Simulation summary

Cr5Pt3 [Cmmm], Fe substituting for Pt (next to 8 Cr and 4 Pt), 1 in 12 / r²SCAN (remark: doubtful) / N(E) within ~0.4 eV of E_F: 0.595 states/eV per atom / spin polarization near E_F: 10.03 % / total spin moment per cell: 15.06 Bohr magnetons / maximum local spin moment: 3.034 Bohr magnetons
orthorhombic Ir5Co3 [Cmmm, no. 65] / MS1 / N(E) within ~0.4 eV of E_F: 1.082 states/eV per atom / spin polarization near E_F: 15.07 % / maximum local spin moment: 1.698 Bohr magnetons
tetragonal Ti4AuAg [P4/mmm, no. 123], neutral Ti on the Au site, periodic cell with 24 atoms / GGA-PBEsol / N(E) within ~0.4 eV of E_F: 0.909 states/eV per atom
tetragonal ordered Hf1.5Zr0.5Rh [P4/mmm, no. 123], neutral Zr on the Hf site (13-fold site), periodic cell with 24 atoms / r²SCAN / N(E) within ~0.4 eV of E_F: 0.789 states/eV per atom
orthorhombic Ta3W2Mo [Cmmm, no. 65] / HSE / N(E) within ~0.4 eV of E_F: 0.640 states/eV per atom
niobium gallium carbide MAX phase [P63/mmc, no. 194], Sn substituting for Ga, 1 out of 8 / HSE / N(E) within ~0.4 eV of E_F: 0.319 states/eV per atom
rhombohedral MnFe4Co3 [R-3m, no. 166], neutral Co monovacancy, periodic cell with 32 atoms / r2SCAN-L / N(E) within ~0.4 eV of E_F: 0.660 states/eV per atom / spin polarization near E_F: 4.04 % / total spin moment per cell: 71.01 Bohr magnetons / maximum local spin moment: 3.173 Bohr magnetons
orthorhombic HfZr5In6 [Immm, no. 71] / HISS / N(E) within ~0.4 eV of E_F: 0.463 states/eV per atom
tetragonal Ta2Ni4AlGe5 [I4/mmm, no. 139] / SCAN / N(E) within ~0.4 eV of E_F: 0.447 states/eV per atom
Zr4CoP [P4/mcc] / LAK / N(E) within ~0.4 eV of E_F: 0.893 states/eV per atom
tetragonal HfNi2Si2 [I4/mmm, no. 139], La substituting for Hf, 1 out of 5 / HSE / N(E) within ~0.4 eV of E_F: 0.372 states/eV per atom
Y3Ir2Pd [Cmmm], Co substituting for Ir, 25% Co / WC / N(E) within ~0.4 eV of E_F: 0.555 states/eV per atom / spin polarization near E_F: -7.96 % / total spin moment per cell: 0.562 Bohr magnetons / maximum local spin moment: 0.861 Bohr magnetons